Crystal; Symmetry; System; Method; Result
trigonal Ba6NiAu; P-31c; -; MACE-MPA-0 (machine-learned potential); "elastic stiffness constant C44 6.93 GPa; Poisson's ratio ν_H in the Hill approximation 0.264; longitudinal wave velocity of the polycrystalline aggregate 2.223 km/s; S-wave velocity of the polycrystalline material 1.259 km/s; Θ_D (elastic) 112.4 K"
α-Zn3BPO7; -; -; mBJ; calculated energy band gap 5.68 eV
tetragonal AgIn2AsSe2(100) surface; I-4m2; thickness t = 6.4 Å; WC; work function φ 4.70 eV
hexagonal Sc6ZnTe2; P-62m; hafnium atom occupying a scandium lattice site (12-fold site), 1 out of 18; DFT (PBEsol); electronic DOS in a window of about ±0.4 eV centered on the Fermi energy 1.079 states/eV per atom